{"formula": "adsorbate-free Cu (111) facet", "case": "Al atom (bonded to O and 2 C, and to 2 Cu of the surface) of intact adsorbed AlMe2(OiPr), at a coverage of 0.67/nm²", "xc": "r2SCAN on r2SCAN+rVV10 geometries", "ground-state q_Bader(Al) [e]": 2.23, "q_Bader(Al) with the core hole (hole charge included) [e]": 1.89, "adsorbate Bader electron gain in the core-hole state (overstates charge transfer)": 1.01}
{"formula": "GeO2 in the amorphous state", "case": "reaction Ge-O + HCl → Ge-Cl + H-O of one molecule with one Ge-O bond, one bond chosen as representative, 1.74 Å long, coordination 4 O at the attacked Ge and 2 Ge at the leaving O, angle at that O 127°", "xc": "rev-vdW-DF2 on r2SCAN+rVV10 geometries", "remark": "not checked against measurements; a learned potential made the glass", "insertion energy of the intact molecule from the gas phase to a site beside the bond in the empty glass [eV]": -0.40}
{"formula": "amorphous In-Ga-Zn-O (In:Ga:Zn = 1:3:6)", "case": "Ga atom (bonded to 4 O; 3.54 Å from the defect) at an O vacancy with one H 2.5 Å away (charge -1; as H on metal; the missing O was bonded to 1 Ga and 2 Zn; the metals nearest to the vacant site are Zn at 1.3 Å, Ga at 1.7 Å, Ga at 2.8 Å, Zn at 2.9 Å and Zn at 3.4 Å)", "xc": "LAK on r2SCAN geometries", "remark": "such values missed their lab check; a learned potential made the glass; metals trap two of the electrons, and in HSE06 such forms are almost never as stable as charge +1", "⁷¹Ga quadrupole coupling C_Q (eQV_zz/h) [MHz]": 12.3}
{"formula": "a-GaZnO (Ga:Zn = 1:5)", "case": "Zn atom (bonded to 4 O; 3.93 Å from the defect) (the higher in coupling of 2 such) at an O vacancy holding one H (charge +1; as H on metal; the missing O was bonded to 1 Ga and 3 Zn; nearest metals Zn at 1.7 Å, Zn at 2.1 Å, Zn at 2.2 Å, Ga at 3.0 Å and Zn at 3.4 Å)", "xc": "DFT (r2SCAN)", "remark": "such values missed their lab check; a learned potential made the glass", "⁶⁷Zn quadrupolar coupling constant C_Q [MHz]": 18.8, "electric field gradient asymmetry parameter": 0.76}
{"formula": "Al(111) (clean surface)", "case": "ordered monolayer of the thiol C2H6S (R-SH → RS* + ½ H2, R = ethyl)", "xc": "rev-vdW-DF2", "remark": "this kind of calculation missed its lab check", "molecular areal density of lowest energy per molecule (candidates 3.63, 4.15 and 4.84) [molecules/nm²]": 3.63}
{"formula": "NbSi2", "sg": "P6222", "case": "Mn migration by the interstitial mechanism", "xc": "optB86b-vdW on r2SCAN geometries", "Mn magnetic moment at the saddle point [μ_B]": 0}
{"formula": "the reaction CHCHO* + O* → CHCO* + OH* on Ir(100)", "xc": "optB88-vdW//rev-vdW-DF2", "remark": "the same calculation in rev-vdW-DF2 missed its lab check; a much lower path may exist", "energy barrier measured from the isolated adsorbed reactants [eV]": 1.46}
{"formula": "Re", "sg": "#194", "case": "suspended 1.25 nm diameter [0001]-oriented nanowire, 37 atoms/cell, 300 K, I ∥ wire axis", "xc": "PBEsol + non-self-consistent spin-orbit coupling on rescaled r2SCAN geometries", "remark": "not checked against measurements", "ballistic conductance for a Fermi level shift of -0.2 eV [G₀]": 9.84, "ballistic conductance for a Fermi level shift of -0.1 eV [G₀]": 10.3, "ballistic conductance for a Fermi level shift of +0.1 eV [G₀]": 8.88, "ballistic conductance for a Fermi level shift of +0.2 eV [G₀]": 8.50}
{"formula": "La in place of Hf at the 180° domain wall on (010) in polar orthorhombic (Pca21) HfO2", "case": "with the tetragonal pattern kept and the polar layers in register, at +1% biaxial strain across the polar axis, charge -1, defect at (0, 0, 0) of the non-polar parent's cell, one defect per 53 Å² of wall, wall moving with oxygen staying in its cation tetrahedron", "xc": "HSE06 on r2SCAN+rVV10 geometries", "remark": "not checked against measurements; uncorrected for its images' field, which can attract the wall", "barrier to the wall stepping through the defect in the more favourable direction [eV]": 0.289, "harder-direction activation barrier for a domain-wall step across the defect [eV]": 0.338, "highest overall energy barrier for domain-wall motion past the defect in the easier direction [eV]": 0.505, "Ea for domain-wall motion past the defect (overall, hard direction) [eV]": 0.506}
{"formula": "ZrSi2", "sg": "Cmcm", "case": "He migration by the interstitial mechanism, in the slowest direction, along [010]", "xc": "r2SCAN+rVV10 + harmonic transition-state theory on rescaled r2SCAN geometries and vibrations", "remark": "not checked against measurements; most of the impurity would be trapped at vacancies, so a measured diffusivity would be lower; reaching this path from the most stable site may cost more", "common logarithm of the diffusion constant in m² s⁻¹ at 100 °C": -31.4, "common logarithm of the diffusion constant in m² s⁻¹ at 400 °C": -19.8, "common logarithm of the diffusion constant in m² s⁻¹ at 800 °C": -14.5, "apparent activation energy of the diffusion coefficient at 400 °C [eV]": 1.92, "log10 of the diffusion pre-exponential factor D0 (m²/s) at 400 °C": -5.4}
{"formula": "the reaction Ru(cymene)(tmm)* → Ru(cyclo[C(C(CH3)2)CHCHC(CH3)CHCH])(tmm)* + H* on Ru(0001) precovered with 7.5 NH per nm²", "case": "1.59 nm² cell, cymene: p-cymene, tmm: trimethylenemethane", "xc": "optB88-vdW//rev-vdW-DF2", "remark": "the same calculation in rev-vdW-DF2 missed its lab check on clean surfaces' barriers; the layer has a lower arrangement that the search missed; it binds differently on the clean surface", "change in apparent activation energy relative to the clean surface, both measured from the gas phase [eV]": 1.47}
{"formula": "hydroxylated α-cristobalite SiO2(101) (single silanols, 4.9 OH/nm²)", "case": "band of the bend of CH bonded to two C and Ru (mixed with the C-C stretch of CH bonded to two C and Ru; the highest in wavenumber of 5 such; 2 modes per cell) at the reacting site before the step O-Ru(C5H5)* + H2O + H2O → O-Ru(OH)* + CpH + H2O (earlier: RuCp2 binds at O-H and loses Cp as CpH), supercell cross-section 1.6 nm²", "xc": "DFT-PBEsol", "remark": "not checked against measurements; rough, from few k-points", "IIR per cell (in-plane, x + y) [km/mol]": 2.9}
{"formula": "gas-phase dissociative ionization e⁻ + MoEtCl4 → MoEtCl3⁺ (rearranged) + Cl + 2 e⁻", "xc": "CCSD(T)//ωB97X-D3(BJ)", "remark": "not checked against measurements; some of this molecule's thresholds have a large triples correction", "thermodynamic energy threshold E_thr at 0 K [eV]": 10.34}
{"formula": "Cl_i in low-density a-InGaZnO4 (ρ = 5.24 g/cm³)", "case": "at a site where it rests at charge -1 as a chloride ion, with Cl bonded to In at 2.60 Å, Fermi level at the conduction band minimum, against ½Cl2", "xc": "HISS", "remark": "a learned potential made the glass; not checked against measurements; one site in one model", "E_form, charge state -1 [eV]": -1.69}
{"formula": "MgAl2O4 in the amorphous state", "case": "one Ne atom, site of lowest insertion energy in one supercell, nearest atom of the unperturbed glass 2.49 Å from its center, tightest contact Ne–Mg 2.50 Å", "xc": "r2SCAN on r2SCAN+rVV10 geometries", "remark": "not checked against measurements; a learned potential made the glass", "binding energy of the dissolved species in the host (free gas as zero, negative if bound) [eV]": 0.15}
{"formula": "the gas-phase oxidative addition Ir(CH2CHCH2)(CO)2 + SiH4 → IrH(CH2CHCH2)(SiH3)(CO)2", "xc": "ωB97X-D3(BJ)", "Si···H separation in the product after cleavage of this bond [Å]": 2.53, "Mayer bond order (MBO) of the cleaved Si–H bond in the product": 0.11, "Ir–Si internuclear separation for the product's new bond [Å]": 2.38, "MBO of the newly formed Ir–Si bond in the product": 0.78, "Ir–H internuclear separation for the product's new bond [Å]": 1.62, "MBO of the newly formed Ir–H bond in the product": 0.75}
{"formula": "an α-In2Se3-type monolayer of Ga2Se3", "case": "at -4% biaxial strain, uniform polarization reversal at fixed lattice, starting with the fourfold metal below and sixfold above, s is the path length over all atoms", "xc": "r2SCAN+rVV10", "remark": "not checked against measurements", "energy along the path relative to s = 0, at s = 0.3 Å [meV per 5-atom cell]": 6.1, "energy along the path relative to s = 0, at s = 0.61 Å [meV per 5-atom cell]": 22.0, "energy along the path relative to s = 0, at s = 0.92 Å [meV per 5-atom cell]": 48.5, "energy along the path relative to s = 0, at s = 1.22 Å [meV per 5-atom cell]": 76.9, "energy along the path relative to s = 0, at s = 1.52 Å [meV per 5-atom cell]": 98.0, "energy along the path relative to s = 0, at s = 1.8 Å [meV per 5-atom cell]": 100.1}
{"formula": "reaction NiCp(NO)(g) + 12/5 SiH2Cl2(g) → NiSi(s) + 4/5 CpH(g) + 7/5 SiCl2(g) + CO(g) + 2 HCl(g) + NH3(g)", "xc": "ωB97M-V with measured sublimation enthalpies and rev-vdW-DF2's formation energy of the solid", "remark": "this method missed its lab check", "enthalpy of reaction at 298 K [eV]": -0.99}
{"formula": "amorphous In-Ga-Zn oxide (In:Ga:Zn = 2:1:2)", "case": "O atom (bonded to 2 In, 1 Ga and 1 Zn at 1.85 to 2.30 Å), defect-free, quenched sample 5", "xc": "r2SCAN with semicore states", "remark": "such values missed their lab check; a learned potential made the glass", "oxygen-17 quadrupolar coupling C_Q [MHz]": -3.49}
{"formula": "monoclinic ZrO2", "case": "Ga–C complex (Ga_Zr–C_O), charge +1, on the O site with 3 Zr at 2.05 to 2.16 Å, atom: Ga with 1 C at 1.89 Å and 4 O at 1.93 to 2.04 Å, part of the defect", "xc": "PBEsol ΔSCF on r2SCAN geometries", "remark": "such values missed their lab check, which had only other elements", "Ga 2p XPS chemical shift vs. Ga on the Zr site (q = -1) [eV]": -0.24}
{"formula": "conversion of gaseous HfBr4 + SiCl4 + 4 H2 into solid HfSi and gaseous 4 HBr + 4 HCl", "xc": "r2SCAN+rVV10//rev-vdW-DF2", "remark": "this method missed its lab check, putting depositions too far uphill", "ΔEel for the reaction [eV]": 7.24, "reaction free energy ΔG(T = 200 °C, pi = 1 bar for each gas) [eV]": 5.74, "reaction free energy ΔG(T = 300 °C, pi = 1 bar for each gas) [eV]": 5.43, "reaction free energy ΔG(T = 400 °C, pi = 1 bar for each gas) [eV]": 5.14}
{"formula": "the reaction CHOH* → COH* + H* on Rh(100)", "xc": "r2SCAN+rVV10//rev-vdW-DF2", "remark": "the same calculation in rev-vdW-DF2 missed its lab check", "activation energy from the adsorbed reactant [eV]": 0.15}
{"formula": "silicon (001) (clean, 2x1 reconstruction)", "case": "band of the bend of SiH bonded to C and two Si (mixed with the C-Si stretch of SiH3 bonded to C; skeletal bend at C bonded to four Si; the higher in wavenumber of 2 such; one mode per cell) at the reacting site after the step SiH4(g) → SiH3* + H* (at the two atoms of one dimer (bare Si and bare C)), supercell cross-section 2.4 nm²", "xc": "r2SCAN+rVV10", "remark": "the structure has an imaginary mode, so may not be a minimum; the product may have lower forms", "proportion of the band due to the named motion [%]": 31}
{"formula": "*SiCl4 → *SiCl3 + *Cl on the Si/Ti-terminated Ti5Si3(0001) facet", "xc": "harmonic transition-state theory on RPBE//rev-vdW-DF2", "remark": "the program warned about an electronic state; the barrier may be too low, as DFT didn't follow the whole path", "log10 of the forward rate constant in s⁻¹ at 200 °C": 12.3, "log10 of the forward rate constant in s⁻¹ at 300 °C": 12.3, "log10 of the forward rate constant in s⁻¹ at 400 °C": 12.3, "log10 of the backward rate constant in site⁻¹ s⁻¹ at 300 °C and unit coverages": -6.2, "log10 of the reaction probability per gas-surface collision at 300 °C": 0.0}
{"formula": "bare (0001) face of beta-Si3N4", "case": "F atom (bonded to C; one of 3 alike) of intact adsorbed CF4, at a coverage of 0.67/nm²", "xc": "PBEsol ΔSCF on r2SCAN+rVV10 geometries", "remark": "not checked against measurements; the surface is metastable, as it has a lower form; at best metastable, as a reacted form is lower; less sure, as electrons probably drifted into a level that the hole pulls down", "F 1s core-level shift (CLS) from the line of F bound to C in gas-phase CF4 [eV]": 0.35}
{"formula": "amorphous In-Ga-Zn-O (In:Ga:Zn = 3:1:1)", "case": "O atom (bonded to 1 In, 1 Ga and 1 Zn; 2.37 Å from the defect) at an O vacancy (charge 0; the missing O was bonded to 1 In and 2 Ga; nearest metals In at 1.4 Å, Ga at 1.8 Å, Ga at 2.3 Å, In at 3.5 Å and In at 3.5 Å)", "xc": "DFT (r2SCAN)", "remark": "such values missed their lab check; a learned potential made the glass; it may ionize in a larger cell; the sign means little, as η is near 1", "oxygen-17 quadrupolar coupling C_Q [MHz]": -3.17, "electric field gradient asymmetry parameter": 0.92}
{"formula": "wurtzite GaN", "sg": "P63mc", "case": "F on N's site next to F on N's site, charge +1, spin 1/2, about C1 symmetry, nucleus: F with 2 Ga at 1.94 to 2.02 Å and 1 F at 2.22 Å, part of the defect, 4.18 Å from the atom with the most spin", "xc": "r2SCAN on HSE06 geometries", "remark": "this charge is never the stable one", "spin density integrated over the atom's Voronoi cell [electrons]": 0.001}
{"formula": "perovskite BaTiO3 with 1 Ti replaced by Ta and 1 O by N in a supercell of 8 formula units", "case": "minimum-energy configuration among those examined, no residual stress, sp. gr. Cm", "xc": "HSE06 on r2SCAN+rVV10 geometries", "remark": "not checked against measurements", "calculated energy gap [eV]": 3.12}
{"formula": "the reaction 3 MoO2Br2(g) + 8 NH3(g) → MoN(s) + 2 MoOBr3(g) + 8 H2(g) + 7/2 N2(g) + 4 H2O(g)", "xc": "r2SCAN+rVV10//rev-vdW-DF2", "remark": "this method missed its lab check, putting depositions too far uphill", "ΔEel for the reaction [eV]": 6.64, "reaction free energy ΔG(T = 200 °C, pi = 1 bar for each gas) [eV]": 1.10, "reaction free energy ΔG(T = 300 °C, pi = 1 bar for each gas) [eV]": 0.30, "reaction free energy ΔG(T = 400 °C, pi = 1 bar for each gas) [eV]": -0.52}
{"formula": "a free-standing (100) film of 6 cation layers cut from α-PbO2-type (Pbcn) TiO2", "case": "indexed on a 4.5 × 5.5 × 4.9 Å cell, with 1 H2O taken up on each face per 27 Å² cell", "xc": "r2SCAN+rVV10", "remark": "the same calculation in HSE06 missed its lab check; sensitive to the arrangement of H; the k-mesh can miss a band edge", "ionisation potential from the bulk valence band maximum averaged over the two faces [eV]": 7.42}
{"formula": "bixbyite In2O3", "sg": "Ia-3", "case": "Hf on In's site next to a vacancy of O, on the In site with 6 O neighbours at a mean 2.19 Å, net spin 1 μB at charge +2 and 0 μB at charge +1", "xc": "DD-r2SCAN", "remark": "the pair isn't bound at some charges; from an extrapolated curve; such barriers missed their lab check, and real ones can be far lower", "classical barrier for electron capture at charge state +2 (configuration-coordinate diagram) [eV]": 0.00, "Marcus-theory energy barrier to electron capture, initial charge +2 [eV]": 0.01}
{"formula": "individual Si atom on an uncovered TiC(100) substrate", "xc": "transition-state theory on RPBE with r2SCAN+rVV10's prefactor", "remark": "the same calculation in r2SCAN+rVV10 missed its lab check on barriers", "per-path rate constant for hopping in the lowest-barrier direction at 25 °C [s⁻¹]": 1.9e+09, "per-path rate constant for hopping in the lowest-barrier direction at 100 °C [s⁻¹]": 7.7e+09, "per-path rate constant for hopping in the lowest-barrier direction at 250 °C [s⁻¹]": 3.9e+10, "per-path rate constant for hopping in the lowest-barrier direction at 400 °C [s⁻¹]": 9.7e+10}